compound, space group, functional, result
In7Ti, Amm2, DFT (r2SCAN), volume per atom 24.9 Å3/atom
Hf2BN, R-3m, DFT (r2SCAN), formation energy per atom -1.33 eV/atom
Co2KSe2, I4/mmm, r²SCAN+rVV10, solar absorptivity of a planar surface 73 %; LSPR quality factor −ε′/ε″ (λ = 1064 nm) 0.00; reflectance at 1064 nm 29 %; visible light transmittance of a film 10 nm thick 53 %; reflectance contrast between polarisations at 1064 nm 11 points
TiZnHo2O6, P21/c, DFT-PBEsol, volume per atom 11.2 Å3/atom